When SnPbSi4C2Ge4 in Cm is calculated with DFT (LDA), the formation energy is 0.35 eV per atom.
When VNb5N3 in Cm is calculated with PET-OMat-S (machine-learned potential), the formation energy is -0.88 eV per atom.
We ran DFT-r2SCAN on WSi2C3 in Imm2 (remark: without LO-TO splitting) and found that its highest zone-center phonon is 783 cm⁻¹.
We ran HSEsol on PbTa2O6 in C2/m and found that its volume is 14.6 Å³ per atom.
We ran DFT-HSE06 on Ta2WAl in Fm-3m and found that its density of states within about 0.2 eV of the Fermi level is 0.988 states/eV per atom, its mean Fermi velocity is 2.882 10⁵ m/s, its elastic constant C11 is 196.1 GPa, its elastic constant C12 is 224.7 GPa and its elastic constant C44 is 96.20 GPa.
We ran optB86b-vdW+U+SOC on Eu2PdPtGe6 in Amm2 and found that its magnetic moment is 1.39 μB per atom.
When ordered Cd0.75Hg0.25Te in R3m is calculated with r2SCAN0, the calculated band gap is 1.79 eV. In the lab, Cd0.75Hg0.25Te (alloy, F-43m) shows an optical gap of 1.15 eV (film, electrodeposited as x = 0.72, annealed at 300 C with Hg loss, optical absorption).
We ran DFT-PBEsol on AlB2-type ZrB2 in P6/mmm (under +3% shear between [0001] and [1-100]) and found that its density of states within about 0.2 eV of the Fermi level is 0.108 states/eV per atom, its Drude plasma energy (mean over directions) is 4.464 eV, its resistivity times mean free path, ρλ (mean over directions) is 22.70 10⁻¹⁶ Ω m², its energy relative to the unstrained cell is 7.475 meV/atom and its shear stress is 7.949 GPa.
We ran MACE-MPA-0 (machine-learned potential) on Ta4GeP3 in C2 (remark: doubtful: the cell and its end members may not have kept one structure) and found that its energy of mixing from TaGe and TaP in the I41md structure is 24.31 meV/atom.
When LaCuTe in P-6m2 is calculated with DFT-HSE06, the formation energy is -0.97 eV per atom.
We ran DFT-PBEsol on Cs2K2BeAs2 in R-3m and found that its lowest optical phonon at the zone centre (negative if imaginary) is 29.95 cm⁻¹.
When LaBrClI in Pm is calculated with DFT-HSE06, the shortest distance from La to its first shell of neighbours is 2.944 Å and the longest distance from La to its first shell of neighbours is 3.539 Å.
We ran PET-OMAD-S+D3(BJ) (machine-learned potential) on MgTiN2 in R-3m and found that its volume is 9.4 Å³ per atom.
We ran DFT-PBEsol on YScIn2N4 in C2/m and found that its electron effective mass is 0.21 electron masses.
When LaCaSi4 in I-4m2 (at the lattice parameters of SrCaSi4) is calculated with DFT-PBEsol, the phonon-limited resistivity at 300 K is 32.7 μΩ cm.
We ran LDA+SOC on Zr2MoS6 in C2/m and found that its magnetic moment is 0.10 μB per atom.